First-principles data

r²SCAN predicts that tellurium on the silicon site at the undissociated 60° dislocation in Si (Fd3̄m) (Burgers vector 1/2⟨110⟩, line along ⟨110⟩, glide plane (111), core structure: glide set, with a 5/7 ring and its core atoms paired along the line, one defect per 15.4 Å of line) (remark: this method missed its lab check) has a binding energy to the dislocation (positive if they attract, Fermi level 0.21 eV above the valence band) of 0.78 eV and a binding energy to the dislocation (positive if they attract, Fermi level 0.34 eV above the valence band) of 0.91 eV.

HSE06 on r2SCAN geometries predicts that substitutional S on the C site at the Si core of the basal 90° Shockley partial dislocation in SiC (P6₃mc) (4H polytype, Burgers vector 1/3⟨1-100⟩, line along ⟨11-20⟩, glide plane (0001), core structure: glide set, with the single-period reconstruction, one defect per 12.3 Å of line) (remark: the same calculation in r2SCAN missed its lab check in Si) has a binding energy to the dislocation (positive if they attract, charge +2) of 1.26 eV.